Computed values

| crystal | space group | theory | shear modulus [GPa] | Young's modulus [GPa] | Poisson ratio | density [g/cm³] | hydrostatic bulk modulus [GPa] | universal anisotropy index |
|---|---|---|---|---|---|---|---|---|
| TaYCa₂O₆ | Pc | r2SCAN | 68.5 | 175 | 0.28 | 5.68 | 128 | 0.18 |